Simulation summary

DFT-r2SCAN run on purple plague in Fm-3m, Au-site Mn finished: Bader charge of Mn = -2.38 e, magnetic moment of Mn = 2.73 μB, relaxation volume = -0.9 Å³, shortest Mn-Al distance = 2.55 Å
PBEsol ΔSCF on r²SCAN+rVV10 geometries run on (101)-oriented α-cristobalite SiO2 with a single-silanol surface concentration of 4.9 × 10¹⁴ cm⁻², O atom (in Cl3HMoO2; bonded to H, O and Mo; donating an H bond to O) of the adsorbed product of the step O-MoCl4* + H2O2 → O-MoCl3(OOH)* + HCl (earlier: MoCl5 binds at O-H and loses Cl as HCl), coverage 0.61 per nm² (remark: not checked against measurements; the product may have lower forms; less sure, as electrons probably drifted into a level that the hole pulls down) finished: core-level O 1s binding-energy shift (relative to O bonded to H and O in gaseous H2O2) = -0.71 eV
r²SCAN+rVV10//rev-vdW-DF2 run on AlCl3 on the Al/Ir-terminated IrAl(110) surface at an initial Ir adatom coverage of 15.6 nm⁻², 1.02 nm² cell (remark: the same calculation in rev-vdW-DF2 missed its lab check on clean surfaces; an adsorbed state may be short-lived) finished: adsorption energy (negative if bound) = -2.55 eV, change in adsorption energy from the clean surface (positive if weaker) = -0.26 eV
r²SCAN+rVV10 run on a free-standing (-111) film of 6 cation layers cut from monoclinic (P21/c) Hf0.5Zr0.5O2, Hf and Zr in alternate planes, 2×1 cell, bare, doped with 1 Si for Hf per 88 Å² cell, dopants in the second cation layer (remark: not checked against measurements; the k-mesh can miss a band edge) finished: ionisation energy (face near the dopants) = 6.65 eV, ionisation energy (far face) = 6.83 eV, electron affinity (face near the dopants) = 2.79 eV, electron affinity (far face) = 2.98 eV, theoretical band gap (counting any surface states) = 3.86 eV
PBEsol ΔSCF on r²SCAN+rVV10 geometries run on hydroxylated anatase TiO2(001) surface (4.7 terminal OH/nm²), C atom (bonded to H, C and N; 1.2 Å above the adsorbate-free surface's top heavy atom) of intact adsorbed imidazole, coverage 0.78 per nm² (remark: the real surface's full reconstruction is left out) finished: core-level C 1s binding energy (from the vacuum level of the adsorbate-free surface, calibrated to one measured line) = 291.13 eV
HISS run on an N vacancy with added O near the interface of Si3N4 on the polar faces of Al0.25Ga0.75N, 3.9 Å into the Al0.25Ga0.75N from interface 1, the metal face, (0001), of Al0.25Ga0.75N against Si3N4 (remark: one site in one model; a metastable level in HSE06; the same calculation in HSE06 missed its lab check) finished: transition level above valence band of Al0.25Ga0.75N (+1/0) = 4.42 eV, transition level above valence band of Al0.25Ga0.75N (0/-1) = 4.33 eV
ωB97M-V/C-PCM//B3LYP-D4 run on Ge–O bond cleavage in Ge(OH)3-OGe(OH)3 (a cluster model of GeO2) by OH⁻ in aqueous solution, 2 further explicit waters, etchant at 1 mol/L, associative path (remark: this method missed its lab check) finished: Gibbs energy of the reactant complex relative to the separated reactants (25 °C) = -48.5 kJ/mol, Gibbs energy of the first transition state relative to the separated reactants (Ge-O forms and H transfer, 25 °C) = -28.1 kJ/mol, Gibbs energy of the intermediate relative to the separated reactants (adduct, 25 °C) = -62.2 kJ/mol, Gibbs energy of the second transition state relative to the separated reactants (Ge-O breaks, 25 °C) = -28.8 kJ/mol, Gibbs energy of the product complex relative to the separated reactants (25 °C) = -41.4 kJ/mol
rev-vdW-DF2 run on hydrogen in-diffusion at Rh(100), the most weakly bound atom of an adsorbed layer of 10.4 H atoms/nm² (6 per cell), with the others left on the surface, from its most stable site on the surface to that up to 2.15 Å deep (remark: not checked against measurements; the saddle leads to a state with another adatom moved) finished: overall barrier (without zero-point energy) = 1.10 eV, zero-point correction to the barrier = 0.01 eV, rate prefactor (300 °C) = 6.5e+12 s⁻¹
LAK on r²SCAN geometries run on a-InGaO (In:Ga = 1:5), Ga atom (bonded to 4 O; 3.26 Å from the defect) at interstitial H (charge -1; as H on metal; nearest metals Ga at 1.5 Å, Ga at 3.0 Å, Ga at 3.0 Å, Ga at 3.2 Å and Ga at 3.3 Å) (remark: such values missed their lab check; a learned potential made the glass; usually not the lowest form at this charge) finished: quadrupole coupling C_Q of ⁷¹Ga = -12.5 MHz
DFT-r2SCAN run on excess Al atom in non-crystalline As2Se3, charge +1, mean over cells' lowest sites (remark: this method missed its lab check; a learned potential made the glass; the guest binds to a flaw of the glass in some cells) finished: distance from Al to its nearest atom = 2.38 Å
rev-vdW-DF2 run on atomic O adsorbed on Ru(10-15) precovered with 1.2 dmpd per nm², 1.69 nm² cell, dmpd: 2,4-dimethylpentadienyl finished: shortest bond from adsorbate O to surface Ru = 1.88 Å
LAK on r²SCAN geometries run on a-GaZnO (Ga:Zn = 5:1), O atom (bonded to 3 Ga at 1.86 to 1.88 Å), defect-free, quenched sample 3 (remark: such values missed their lab check; a learned potential made the glass) finished: quadrupole coupling C_Q of ¹⁷O = 4.74 MHz